| formula | system | theory | remark | result |
|---|---|---|---|---|
| amorphous phase of In-Ga-Zn-O with 3:1:2 cation stoichiometry | O atom (bonded to 1 In and 3 Zn; 3.69 Å from the defect) at an O vacancy (charge +2; the missing O was bonded to 2 In and 1 Ga; nearest metals Ga at 2.4 Å, In at 2.6 Å, Ga at 3.2 Å, In at 3.3 Å and Zn at 3.4 Å) | DFT (r2SCAN) | such values missed their lab check; a learned potential made the glass | ¹⁷O QCC (C_Q) 3.13 MHz; quadrupolar asymmetry parameter ηQ 0.20 |
| a-Ga-Zn-O (cation ratio Ga:Zn = 1:2) | O atom (bonded to 3 Ga at 1.87 to 1.96 Å), defect-free quenched configuration #1 | HSE06 on r²SCAN geometries | such values missed their lab check; a learned potential made the glass | ¹⁷O QCC (C_Q) 6.21 MHz |
| InGaZnO₄ (amorphous) | O atom (bonded to 2 Ga and 1 Zn; 3.51 Å from the defect) at an O vacancy (charge 0; the missing O was bonded to 2 In, 1 Ga and 1 Zn; nearest metals Ga at 1.4 Å, In at 2.0 Å, Zn at 2.5 Å, In at 2.7 Å and Zn at 3.2 Å) | DFT (r2SCAN) | such values missed their lab check; a learned potential made the glass | ¹⁷O QCC (C_Q) 5.05 MHz; quadrupolar asymmetry parameter ηQ 0.52 |
| amorphous phase of In-Ga-Zn-O with 3:1:1 cation stoichiometry | O atom (bonded to 1 In and 2 Ga; 2.86 Å from the defect) at interstitial H (charge -1; as a hydroxyl; nearest metals Ga at 2.4 Å, Zn at 2.7 Å, Ga at 2.8 Å, Zn at 2.8 Å and Zn at 3.0 Å) | DFT (r2SCAN) | such values missed their lab check; a learned potential made the glass; it may ionize in a larger cell; metals trap two of the electrons, and in HSE06 such forms are almost never as stable as charge +1; includes a lasting rearrangement of the glass | ¹⁷O QCC (C_Q) 5.72 MHz; quadrupolar asymmetry parameter ηQ 0.69 |
| amorphous phase of In-Ga-Zn-O with 1:1:2 cation stoichiometry | O atom (bonded to 3 In and 1 Zn at 1.96 to 2.27 Å), defect-free quenched configuration #3 | HSE06 on r²SCAN geometries | such values missed their lab check; a learned potential made the glass; the sign means little, as η is near 1 | ¹⁷O QCC (C_Q) 1.47 MHz |
| amorphous In-Ga-Zn oxide (In:Ga:Zn = 1:3:6) | O atom (bonded to 2 Ga and 2 Zn; 2.79 Å from the defect) at interstitial H (charge +1; as a hydroxyl; nearest metals Ga at 2.3 Å, Zn at 2.5 Å, In at 2.6 Å, In at 2.9 Å and Ga at 2.9 Å) | DFT (r2SCAN) | such values missed their lab check; a learned potential made the glass | ¹⁷O QCC (C_Q) 2.95 MHz; quadrupolar asymmetry parameter ηQ 0.59 |
| amorphous In-Ga-Zn oxide (In:Ga:Zn = 2:1:2) | O atom (bonded to 2 In and 2 Zn; 3.31 Å from the defect) at an O vacancy (charge +2; the missing O was bonded to 2 In and 1 Zn; nearest metals In at 2.1 Å, In at 2.4 Å, Zn at 2.7 Å, Ga at 3.1 Å and Zn at 3.4 Å) | LAK on r²SCAN geometries | such values missed their lab check; a learned potential made the glass | ¹⁷O QCC (C_Q) -4.21 MHz |
| amorphous phase of In-Ga-Zn-O with 4:2:3 cation stoichiometry | O atom (neighbours Zn at 2.02 Å (which has 5 O), In at 2.09 Å (4 O), In at 2.32 Å (5 O), In at 2.33 Å (5 O); 2.53 Å from the defect) at an O vacancy (charge +2; the missing O was bonded to 1 In, 1 Ga and 1 Zn; nearest metals Zn at 2.1 Å, Ga at 2.4 Å, In at 2.5 Å, In at 3.0 Å and Zn at 3.0 Å) | LAK on r²SCAN geometries | such values missed their lab check; a learned potential made the glass | ¹⁷O QCC (C_Q) -3.50 MHz; quadrupolar asymmetry parameter ηQ 0.45 |
| amorphous phase of In-Ga-Zn-O with 5:1:6 cation stoichiometry | O atom (bonded to 2 In and 2 Zn; 3.26 Å from the defect) at interstitial H (charge +1; as a hydroxyl; nearest metals Zn at 2.3 Å, Zn at 2.5 Å, In at 2.5 Å, In at 2.7 Å and In at 2.9 Å) | LAK on r²SCAN geometries | such values missed their lab check; a learned potential made the glass | ¹⁷O QCC (C_Q) -1.76 MHz |